Formula & Space group & Method & Electron v_d (100 kV/cm) [10⁷ cm/s] \\
\hline
orthorhombic Al₂BeSe₄ & Pmn2₁ & ensemble Monte Carlo (on r²SCAN's valleys corrected by HSE06) & 1.32 \\